crystal; symmetry; case; method; remark; result
tetragonal Sn₄Ag₃AuBa₂; P4̄m2; point defect Pd_Au, 1 of 4 replaced; HSEsol; -; density of states within about 0.4 eV of the Fermi level 0.402 states/eV per atom
cubic Zr₃HfCN₃; Pm3̄m; point defect Vac_N (q = 0), 32-site supercell; DFT (PBEsol); -; density of states within about 0.4 eV of the Fermi level 0.304 states/eV per atom
tetragonal Al₆Cu₃Ni₂Pt; I4mm; -; DFT-LDA; -; density of states within about 0.4 eV of the Fermi level 0.268 states/eV per atom
tetragonal InPd₄La₂Si₃; P4̄m2; point defect Pt_Pd (site 3 of 3), 1 of 16 replaced; DFT (PBEsol); -; density of states within about 0.4 eV of the Fermi level 0.568 states/eV per atom
orthorhombic Zn₄NiPtLa₂; Amm2; -; HISS; -; density of states within about 0.4 eV of the Fermi level 0.344 states/eV per atom
Heusler FeCo2Ge; Fm-3m; Zr substituting for Fe, 1 in 8; DFT (PBEsol); -; "density of states within about 0.4 eV of the Fermi level 1.042 states/eV per atom; spin polarisation near the Fermi level -59.42 %; net spin moment of the cell 39.43 μB; largest spin moment on one atom 2.836 μB"
L12 Cu₃Pd; -; point defect Sc_Pd, 1 of 8 replaced; r2SCAN meta-GGA; -; density of states within about 0.4 eV of the Fermi level 0.347 states/eV per atom
W13Cr3; Amm2; Hf substituting for W (site 2 of 7), 1 in 26; DFT (PBEsol); -; density of states within about 0.4 eV of the Fermi level 0.554 states/eV per atom
tetragonal GaZn₂Rh₄Hf; P4/mmm; point defect Vac_Hf (q = 0), 32-site supercell; DFT (PBEsol); -; density of states within about 0.4 eV of the Fermi level 0.405 states/eV per atom
Ti2CuAl; P3m1; -; DFT (PBEsol); -; density of states within about 0.4 eV of the Fermi level 0.922 states/eV per atom
hexagonal Os₂Yb; P6₃/mmc; point defect Lu_Yb, 1 of 12 replaced; r2SCAN meta-GGA; doubtful; density of states within about 0.4 eV of the Fermi level 2.785 states/eV per atom
tetragonal Ir₉Hf₂Sc; P4/mmm; -; DFT-LDA; -; density of states within about 0.4 eV of the Fermi level 0.861 states/eV per atom
tetragonal Al₃Rh; P4₂/mnm; point defect Ga_Al (2-fold site), 1 of 24 replaced; HSE06 hybrid DFT; -; density of states within about 0.4 eV of the Fermi level 0.154 states/eV per atom
orthorhombic ZnLa₃O₆; Cmc2₁; -; mBEEF; -; density of states within about 0.4 eV of the Fermi level 0.914 states/eV per atom
hexagonal Ni₇Ge; P6̄m2; -; revTPSS; -; "density of states within about 0.4 eV of the Fermi level 1.323 states/eV per atom; spin polarisation near the Fermi level -45.27 %; largest spin moment on one atom 0.588 μB"
tetragonal CuO; I4/m; -; HSE06 hybrid DFT; -; density of states within about 0.4 eV of the Fermi level 0.401 states/eV per atom
BaPt2Zn4; P42/mnm; -; HSE06 hybrid DFT; -; density of states within about 0.4 eV of the Fermi level 0.238 states/eV per atom
orthorhombic AlZr₄N₂; Cmcm; point defect Cl_N, 1 of 8 replaced; r2SCAN meta-GGA; -; density of states within about 0.4 eV of the Fermi level 0.431 states/eV per atom
tetragonal Ni₂RhIr; I4̄m2; point defect Au_Rh, 1 of 9 replaced; HSE06 hybrid DFT; -; density of states within about 0.4 eV of the Fermi level 0.798 states/eV per atom
tetragonal ZnCuTi₆; P4/mmm; point defect Ag_Cu, 1 of 4 replaced; DFT (PBEsol); -; density of states within about 0.4 eV of the Fermi level 1.343 states/eV per atom
PtPd3Ni4; C2/m; -; DFT (PBEsol); doubtful: it relaxed to a cell whose proportions differ from the given one's by over 8%; "density of states within about 0.4 eV of the Fermi level 1.506 states/eV per atom; spin polarisation near the Fermi level -49.94 %; largest spin moment on one atom 0.762 μB"
tetragonal Au₅Ta; P4/mmm; point defect Vac_Au (q = 0) (site 2 of 3), 24-site supercell; DFT (PBEsol); -; density of states within about 0.4 eV of the Fermi level 0.471 states/eV per atom
trigonal Pt₃TiSi₆; P3m1; -; DFT (PBEsol); -; density of states within about 0.4 eV of the Fermi level 0.370 states/eV per atom
orthorhombic ZrHfSc₆; Pmm2; -; HSE06 hybrid DFT; -; "density of states within about 0.4 eV of the Fermi level 1.147 states/eV per atom; energy of mixing from Sc3Zr and Sc3Hf in the Pmmn structure 0.429 meV/atom"
orthorhombic La₄AsPTe₂; Pmm2; -; DFT-LDA; -; density of states within about 0.4 eV of the Fermi level 0.458 states/eV per atom
monoclinic Ga₂Al₂Se₃S₂; Cm; -; MS0; -; density of states within about 0.4 eV of the Fermi level 0.200 states/eV per atom
triclinic Cu₂C₃S₃; P1̄; point defect Rh_S (site 1 of 3), 1 of 12 replaced; DFT-LDA; -; density of states within about 0.4 eV of the Fermi level 0.300 states/eV per atom
phi-AgIn2; I4/mcm; Pd substituting for In, 1 in 16; HSE06 hybrid DFT; -; density of states within about 0.4 eV of the Fermi level 0.343 states/eV per atom
tetragonal InNiRh₂C; P4/mmm; point defect Vac_In (q = 0), 30-site supercell; r²SCAN+rVV10; -; density of states within about 0.4 eV of the Fermi level 0.449 states/eV per atom
orthorhombic CuAu; Pmma; point defect Vac_Au (q = 0), 32-site supercell; HSE06 hybrid DFT; -; density of states within about 0.4 eV of the Fermi level 0.224 states/eV per atom
hexagonal WPdP₂; P6₃/mmc; point defect C_P, 1 of 16 replaced; r²SCAN+SOC; -; density of states within about 0.4 eV of the Fermi level 0.254 states/eV per atom
monoclinic Cu₆Mg₆Ca; C2/m; point defect Mn_Cu (site 2 of 2), 1 of 12 replaced; HSEsol; -; "density of states within about 0.4 eV of the Fermi level 0.346 states/eV per atom; spin polarisation near the Fermi level -3.33 %; net spin moment of the cell 4.192 μB; largest spin moment on one atom 4.376 μB"